First-principles data

Ta3MoAs3P(010) surface (No. 8), d_slab = 8.4 Å by DFT-PBEsol -> work function 4.81 eV
CoSn, (10-10)-oriented film, slab thickness of about 10 Å by rev-vdW-DF2 -> work function 4.45 eV
PtAg3(11-20) surface (No. 166), d_slab = 5.6 Å by DFT-PBEsol -> work function 4.42 eV
RuCoNi2(10-10) surface (No. 166), d_slab = 5.1 Å by optPBE-vdW -> work function 4.91 eV